First-principles data

tetragonal ordered GaAs₀.₂₅Sb₀.₇₅ (space group P4̄m2, no. 115), neutral Cu at an interstitial site (Cuᵢ), 32-atom supercell, referenced to the pure elements
functional: LDA
energy of formation: 1.54 eV

trigonal RbMgIrCl₆ (space group P312, no. 149), neutral missing Cl atom (v_{Cl}), 27-atom supercell, referenced to the pure elements
functional: r2SCAN
energy of formation: 3.01 eV

orthorhombic PbSn₂Te₃ (space group Immm, no. 71), neutral missing Pb atom (v_{Pb}), 30-atom supercell, referenced to the pure elements
functional: rMS-RPBEl
remark: doubtful: it includes the strain energy of another functional's geometry
energy of formation: 0.58 eV

tetragonal In₂TeS₄ (space group I4/m, no. 87), neutral missing S atom (v_{S}), 28-atom supercell, referenced to the pure elements
functional: r2SCAN
energy of formation: 1.57 eV